DFT results

formula & case & functional & remark & result \\
\hline
gaseous P(NMe2)2⁺ & singlet, cation of: bis(dimethylamido)phosphorus & ωB97X-D3(BJ) & - & P Hirshfeld charge 0.42 e; Hirshfeld group charge per coordinated dimethylamide 0.29 e \\
gaseous PMe2(iPr) & name: isopropyldimethylphosphine & ωB97X-D3(BJ) & - & P Hirshfeld charge 0.09 e; Hirshfeld partial charge on each Me ligand -0.03 e; net Hirshfeld charge on the isopropyl fragment -0.03 e \\
gaseous PCl2(OtBu)⁻ & doublet, anion of: (tert-butoxy)dichlorophosphine & ωB97X-D3(BJ) & - & P Hirshfeld charge 0.15 e; Hirshfeld q_min(Cl) -0.46 e; maximum Hirshfeld partial charge among the Cl atoms -0.45 e; Hirshfeld partial charge of the tert-butoxo ligand -0.24 e; unpaired spin population on phosphorus from Hirshfeld analysis 0.75; spin population (Hirshfeld) of each chlorine atom 0.06 \\
gaseous PI⁻ & doublet, anion of: phosphorus monoiodide & ωB97X-D3(BJ) & - & P Hirshfeld charge -0.63 e; I Hirshfeld charge -0.37 e; unpaired spin population on phosphorus from Hirshfeld analysis 0.90; unpaired spin population on iodine from Hirshfeld analysis 0.10 \\
gaseous PFBr2⁻ & doublet, anion of: dibromofluorophosphine & ωB97X-D3(BJ) & - & P Hirshfeld charge 0.10 e; F Hirshfeld charge -0.16 e; Hirshfeld atomic charge of each Br -0.47 e; unpaired spin population on phosphorus from Hirshfeld analysis 0.80; unpaired spin population on fluorine from Hirshfeld analysis 0.08; spin population (Hirshfeld) of each bromine atom 0.06 \\
gaseous PMe2(SMe)⁻ & doublet, anion of: (methanethiolato)dimethylphosphine & ωB97X-D3(BJ) & the ion is at best metastable & P Hirshfeld charge -0.11 e; Hirshfeld partial charge on each Me ligand -0.15 e; Hirshfeld charge on the methanethiolato ligand -0.59 e; unpaired spin population on phosphorus from Hirshfeld analysis 0.58; Hirshfeld spin population on each methyl ligand 0.05; Hirshfeld spin population on the methanethiolato ligand 0.30 \\
gaseous PH2(NHMe) & name: (methylamino)phosphine & ωB97X-D3(BJ) & - & P Hirshfeld charge 0.09 e; minimum q_Hirshfeld among terminal H ligands of the central P atom -0.03 e; highest Hirshfeld charge on a terminal H atom bonded to the central P -0.01 e; Hirshfeld charge on the methylamido ligand -0.05 e \\
gaseous P(vinyl)3⁺ & doublet, cation of: trivinylphosphine & ωB97X-D3(BJ) & - & P Hirshfeld charge 0.42 e; least positive Hirshfeld charge on one vinyl ligand 0.18 e; most positive Hirshfeld charge on one vinyl ligand 0.20 e; unpaired spin population on phosphorus from Hirshfeld analysis 0.53; lowest Hirshfeld spin population on one vinyl ligand 0.07; highest Hirshfeld spin population on one vinyl ligand 0.20 \\
gaseous PCl2(OiPr)⁻ & doublet, anion of: dichloro(isopropoxy)phosphine & ωB97X-D3(BJ) & - & P Hirshfeld charge 0.13 e; Hirshfeld q_min(Cl) -0.48 e; maximum Hirshfeld partial charge among the Cl atoms -0.43 e; net Hirshfeld charge on the OiPr ligand -0.22 e; unpaired spin population on phosphorus from Hirshfeld analysis 0.75; spin population (Hirshfeld) of each chlorine atom 0.07 \\
gaseous PF2Br⁻ & doublet, anion of: bromodifluorophosphine & ωB97X-D3(BJ) & - & P Hirshfeld charge 0.11 e; Hirshfeld q_min(F) -0.25 e; maximum Hirshfeld partial charge among the F atoms -0.18 e; Br Hirshfeld charge -0.69 e; unpaired spin population on phosphorus from Hirshfeld analysis 0.81; least positive Hirshfeld spin population of any fluorine atom 0.07 \\
gaseous PH2(NEt2) & name: (diethylamino)phosphine & ωB97X-D3(BJ) & - & P Hirshfeld charge 0.09 e; minimum q_Hirshfeld among terminal H ligands of the central P atom -0.03 e; highest Hirshfeld charge on a terminal H atom bonded to the central P -0.01 e; stockholder (Hirshfeld) charge of the diethylamido ligand -0.04 e \\
gaseous POF3 & name: phosphoryl fluoride & ωB97X-D3(BJ) & - & P Hirshfeld charge 0.61 e; O Hirshfeld charge -0.36 e; Hirshfeld atomic charge of each F -0.08 e \\
gaseous PEt2⁻ & singlet, anion of: diethylphosphorus & ωB97X-D3(BJ) & - & P Hirshfeld charge -0.45 e; net Hirshfeld charge on each C2H5 ligand -0.28 e \\
gaseous PEt3⁺ & doublet, cation of: triethylphosphine & ωB97X-D3(BJ) & - & P Hirshfeld charge 0.45 e; net Hirshfeld charge on each C2H5 ligand 0.18 e; unpaired spin population on phosphorus from Hirshfeld analysis 0.71; Hirshfeld spin population on each ethyl ligand 0.1 \\
gaseous PCl2(NEtMe) & name: dichloro(ethylmethylamino)phosphine & ωB97X-D3(BJ) & - & P Hirshfeld charge 0.22 e; Hirshfeld q_min(Cl) -0.14 e; maximum Hirshfeld partial charge among the Cl atoms -0.11 e; Hirshfeld charge on the NEtMe ligand 0.03 e \\
gaseous P(SiH3)⁻ & doublet, anion of: (silyl)phosphorus & ωB97X-D3(BJ) & - & P Hirshfeld charge -0.63 e; Hirshfeld charge on SiH3 -0.37 e; unpaired spin population on phosphorus from Hirshfeld analysis 0.86; Hirshfeld spin population (Nα − Nβ) of the SiH₃ moiety 0.14 \\